First-principles data

Q: What does DFT (PBEsol) give for a sheet of YCBr?
A: The lattice constant a is 3.725 Å, the lattice constant b is 6.897 Å, the mean distance to the nearest neighbour is 2.166 Å, the height between the outermost atoms is 6.623 Å and the mean distance from Br to its 3 nearest neighbours is 2.903 Å.

Task: estimate the PBE+D3(BJ) result for a sheet of MoSeTe [No. 164] (2 layers).
Answer: electron affinity 4.36 eV

Task: estimate the WC result for ZnGePAs [R3m] (remark: doubtful: it includes the strain energy of another functional's geometry).
Answer: formation energy 0.01 eV/atom

Q: What does HSE06 hybrid DFT give for a sheet of TiSnTeSSe2 (remark: doubtful: the step to a band edge, which was taken from another method's bands, may not hold here)?
A: The ionization energy is 5.92 eV.

Q: What does DFT (PBEsol) give for Ta_Nb (site 5 of 8) in Nb2CN [No. 6] (1 in 16) (remark: doubtful: the cells may differ in a second way, such as a distortion that only some of them made, so their differences needn't come from the stated change)?
A: The density of states within about 0.4 eV of the Fermi level is 0.382 states/eV per atom.

Q: What does MACE-MPA-0 (machine-learned potential) give for InAlO3 [No. 12]?
A: The volume is 11.2 Å³/atom.

Experimentally, the (110) surface of ZnSe (F-43m) has an ionisation energy of 6.82 eV ((110) face, photothreshold).
Task: estimate the revPBE+D3(BJ) result for the (110) face of cubic ZnSe (8.0 Å film).
Answer: ionization energy 5.58 eV

Task: estimate the r2SCAN meta-GGA result for a (010) film of Sc2Pt3Si2 (about 13 Å thick).
Answer: work function 3.71 eV

Task: estimate the r2SCAN meta-GGA result for CdSnAsP [No. 24].
Answer: formation energy -0.19 eV/atom

Q: What does DFT (PBEsol) give for the (100) face of ZrTa4C5 [No. 12] (4.6 Å film)?
A: The surface energy is 4.14 J/m2.

Task: estimate the HSE06@PBE result for Sn3ZnO4 [No. 25].
Answer: computed band gap 1.24 eV

Q: What does r2SCAN+rVV10 give for Cl_O in MgCr2O4 [No. 141] (1 in 16) (remark: doubtful)?
A: The net spin moment of the cell is 0.289 μB and the largest spin moment on one atom is 2.583 μB.

Q: What does r2SCAN meta-GGA give for the (010) face of In3P2Sb [No. 44] (19.3 Å film)?
A: The electron affinity is 4.14 eV.

Task: estimate the DFT-LDA result for the (110) face of anatase-type ZrO2 (5.6 Å film).
Answer: mean distance to the nearest neighbour 1.937 Å, distance between the film's outermost nuclei 4.511 Å and shortest distance between two atoms 1.912 Å

Q: What does HSEsol give for a (001) film of Pt2GeSi (about 11 Å thick (on the ordered crystal's own axes), with C for the outermost Si)?
A: The computed band gap is 0.00 eV.

Q: What does HSE06 hybrid DFT give for a sheet of CrSBr [No. 59] (2 layers)?
A: The electron affinity is 5.15 eV.